Calculated properties

HN(CH3)2* → CH3NHCH2* + H* on W(110) / optB88-vdW//rev-vdW-DF2 (remark: the same calculation in rev-vdW-DF2 missed its lab check) / energy barrier for the surface reaction from the adsorbed initial state 0.69 eV / apparent activation energy relative to the gas-phase reactant -0.74 eV
the gas-phase protolysis MoCl5 + HN(CH3)2 → Mo(N(CH3)2)Cl4 + HCl / ωB97X-D3(BJ) / S(TS) − S(separated reactants) at 298 K and 1 bar on the doublet spin surface -180.7 J/(mol K) / zero-point energy correction to the activation enthalpy from separated reactants (doublet pathway) -9.4 kJ mol⁻¹
the gas-phase reaction MoCp(allyl)(CO)2 + NH3 → Mo(allyl)(NH2)(CO)2 + CpH / CCSD(T)//PBE0-D3(BJ) (remark: not checked against measurements) / reaction enthalpy at 298 K 215.3 kJ mol⁻¹
the gas-phase dissociation ZrCp2Me → ZrCp2 + CH3 / ωB97M-V//ωB97X-D3(BJ) (remark: not checked against measurements) / bond strength (BDE, 0 K) 2.96 eV
gas-phase reaction SiCl2 → SiCl + Cl / ωB97M-V//PBE0-D3(BJ) / reaction enthalpy at 298 K 443.6 kJ mol⁻¹
amorphous indium gallium zinc oxide with an atomic ratio of In:Ga:Zn = 2:1:1, In atom (bonded to 5 O; 2.68 Å from the defect) at interstitial H (charge +1; as a hydroxyl; nearest metals Zn at 2.5 Å, In at 2.7 Å, In at 2.8 Å, In at 3.2 Å and In at 3.2 Å) / LAK on r2SCAN geometries (remark: such values missed their lab check, which had only other elements; a learned potential made the glass) / ¹¹⁵In quadrupolar coupling constant C_Q -176 MHz
aqueous cleavage of the Si-O bond of Si(OH)-O at a corner of the prism Si6O9, on the edge between its two triangles, whose other corners bear H (a cluster model of SiO2) by F⁻, 3 further explicit waters, etchant at 1 mol/L, associative path / ωB97M-V/C-PCM//B3LYP-D4 (remark: this method missed its lab check) / Gibbs energy change ΔG for forming the prereaction complex from the separated reactants at 25 °C 12.2 kJ mol⁻¹ / free energy of the Si–F bond-forming transition state TS1 relative to the isolated reactants at 25 °C 37.7 kJ mol⁻¹ / Gibbs free energy change for forming the intermediate adduct from the separated reactants at 25 °C 12.5 kJ mol⁻¹ / G(TS2) − G(separated reactants) for the Si–O bond-breaking step at 25 °C 52.6 kJ mol⁻¹ / ΔGPC relative to isolated reactants (T = 25 °C) 13.1 kJ mol⁻¹
H-saturated Si(100)-2×1 (two H per dimer, one on each Si), band of the antisymmetric deformation of CH3 bonded to N (8 modes per cell) at the reacting site after the step Si-H* + HfCp(NMe2)3 → Si-Hf(C5H5)(NMe2)2* + HNMe2, 1.2 nm² cell / DFT-PBEsol (remark: the product may have lower forms) / intensity-weighted mean harmonic frequency 1407 cm^-1
adsorbate-free Ge(001)-(2×1) strained biaxially by −3.0% in the surface plane, reaction SiH2Cl2(g) → SiHCl2* + H* (dissociative adsorption) at the two atoms of one dimer (bare Ge and bare Ge), 2.41 nm² cell / r2SCAN+rVV10 / Si-Ge bond length of the newly formed bond in the product 2.37 Å / H-Ge bond length of the newly formed bond in the product 1.54 Å
H-covered Si(001)-2×1, with its top layer of Ge, reaction H* + H* → H2(g) (recombinative desorption) at the two atoms of one dimer (Ge-H and Ge-H), 2.36 nm² cell / transition-state theory on rev-vdW-DF2//r2SCAN+rVV10 (remark: r2SCAN+rVV10 missed its lab check on barriers) / log k (base 10, s⁻¹), 400 °C -1.1 / log k (base 10, s⁻¹), 600 °C 2.3 / log k (base 10, s⁻¹), 800 °C 4.5 / log k (base 10, s⁻¹), 1000 °C 5.9
CCHNC adsorbed on Co/Si-terminated CoSi(100) / rev-vdW-DF2 (remark: this method missed its lab check) / E_form (ref. CH4(g), NH3(g), H2(g)) 5.13 eV
gaseous VOCl⁺, doublet, cation of: chlorooxovanadium / ωB97X-D3(BJ) / zero-point energy EZP 0.122 eV
monoclinic ZrO2, Cu_i defect, in the lowest form on its migration path / DFT-r2SCAN (remark: a rival form or path lies close; not checked against measurements) / V_rel (q = +2, EF = VBM) 6.8 Å3 / ΔV_rel (q = +2, EF = EC) 7.0 Å3
amorphous indium gallium zinc oxide with an atomic ratio of In:Ga:Zn = 3:1:2, O atom (neighbours Ga at 1.83 Å (which has 4 O), Zn at 1.98 Å (4 O), In at 2.16 Å (5 O), In at 2.57 Å (5 O); 3.87 Å from the defect) at an O vacancy (charge +2; the missing O was bonded to 3 In and 1 Zn; nearest metals Zn at 1.9 Å, In at 2.3 Å, In at 2.4 Å, In at 2.6 Å and In at 3.4 Å), 1 eV broadening, energy scale calibrated to ZnO's measured peak / LAK with a full core hole on r2SCAN geometries (remark: such values missed their lab check; a learned potential made the glass; includes a lasting rearrangement of the glass) / O K-edge XANES onset energy at σ = 0.25 Mb 531.86 eV / centre of gravity of the oxygen K-edge X-ray absorption spectrum over 528–548 eV 538.44 eV / O K-edge XANES peak energy (peak 1 of 3) 534.7 eV / photon energy of O K-edge absorption peak 2 of 3 537.6 eV / O K-edge absorption peak energy (3rd of 3 peaks) 541.3 eV
monoclinic HfO2, Ta_Hf defect, net spin 0 μB at charge +1 and 1 μB at charge 0 / DFT-r2SCAN (remark: this method missed its lab check) / E(+1/0) - E_VBM 3.86 eV / E_CBM - E(+1/0) 0.73 eV
HfF4/a-SiO2 (dried surface, strained exposed Si, 1.4 free OH nm⁻²), coverage 0.69 per nm², intact / r2SCAN+rVV10 (remark: partly dissociated, with a bond stretched by over 18%; one small patch, and a learned potential made the glass; the surface is metastable, as it has a lower form; at best metastable, as a reacted form is lower in r2SCAN+rVV10) / adsorption-induced deformation energy of the surface 1.74 eV / adsorbate preparation energy 2.18 eV / interaction term of the adsorption energy, with adsorbate and surface in their deformed geometries -6.55 eV / nonlocal dispersion contribution to the adsorption energy -0.45 eV / zero-point energy change upon adsorption (ΔZPE) 0.06 eV / highest harmonic wavenumber of the adsorbate 740 cm^-1
V_O near the HfO2/Si(001) interface, 0.3 Å into the amorphous HfO2 from interface 1, the upper (001) face of Si against HfO2, total charge 0, reaction: among the atoms of the O vacancy + H2, a step that breaks Si-H, Si-H and O-Hf and forms Si-H and Si-H / r2SCAN+rVV10 (remark: one path at one site in one model; a more direct path may be much lower; not checked against measurements) / energy of the transition state with respect to the neutral site plus free H2 0.95 eV
reaction Cu(acac)2* → Cu(CH3C(O)CHC(CH2)O)(acac)* + H* on Al-terminated θ-CuAl2(001) precovered with 3.8 CH3 per nm², 1.83 nm² cell, acac: acetylacetonate / harmonic transition-state theory on r2SCAN+rVV10//rev-vdW-DF2 (remark: the same calculation in rev-vdW-DF2 missed its lab check on clean surfaces' barriers; the surface itself rearranges; the search may have missed a lower arrangement of the layer; may be too fast, as any rise to the separated fragments isn't counted) / log10(sr) at 300 °C, with sr the reactive sticking coefficient without blocking by the layer 0.0
P(O)H + H⁺ + 2e⁻ channel in the electron ionization of gas-phase P(O)H2 / B2GP-PLYP-D3(BJ)//ωB97X-D3(BJ) (remark: not checked against measurements) / thermochemical threshold Eth(0 K) 15.62 eV
bare TiN(100), reaction MoCl5 → MoCl4* + Cl* at a full inhibitor layer of butanethiol (bound by BuSH → C4H9S* + ½ H2; 5.6 per nm²), less one molecule per cell,, 1.78 nm² cell, gas at 10 Pa / transition-state theory on r2SCAN+rVV10 (remark: not checked against measurements; from a constrained structure, not a true saddle; other bonds change too; the adsorbed precursor is ionized, so this holds only at about one per cell; the inhibitors move aside, over an unknown barrier; the reference layer relaxed to a lower form; the top may be a constrained point on the way into the layer; with estimated vibrations) / log10 of the net turnover frequency in s⁻¹ at 250 °C, neglecting competing reactions -2.9 / log10 of the net turnover frequency in s⁻¹ at 400 °C, neglecting competing reactions -2.4 / log10 of the net turnover frequency in s⁻¹ at 550 °C, neglecting competing reactions -2.1
polar Pca2₁ phase of HfO2 with 12.5 cat.% Gd and compensating vacancies on 3.12% of O sites, (111) film at -2% biaxial strain, one quasi-random Hf28Gd4O62 cell / DFT-PBEsol (remark: not checked against measurements) / mean static dielectric constant at fixed strain 22.2 / film k value (static, out-of-plane, fixed strain) 23.4 / direction-averaged optical permittivity 5.02 / long-axis (a) static dielectric constant, strain-clamped 19.9 / b-axis static k value at fixed strain 23.3 / static dielectric constant along the polar c axis at fixed strain 23.4
gaseous SiS, name: silicon monosulfide / binary-encounter-Bethe (BEB) theory on Hartree-Fock orbitals with an ωB97M-V threshold (remark: not checked against measurements) / electron energy at which the ionization cross section peaks 54 eV
the gas-phase dissociative electron attachment e⁻ + Zn(OAc) → Zn + OAc⁻ / r2SCAN-D4//ωB97X-D3(BJ) (remark: not checked against measurements) / thermochemical threshold Eth(0 K) -0.90 eV
free-standing rutile (P42/mnm) GeO2(101) slab with 6 cation layers, 2×1 cell, with 1 H2O taken up on each face per 46 Å² cell / one-shot HSE06 on r2SCAN+rVV10 orbitals and geometries (remark: the same calculation in r2SCAN+rVV10 missed its lab check) / specific surface energy (mean of both faces, relative to the crystal and free H2O at 0 K) 1.16 J/m² / adsorption energy per H2O relative to the bare film (negative if favorable) -1.279 eV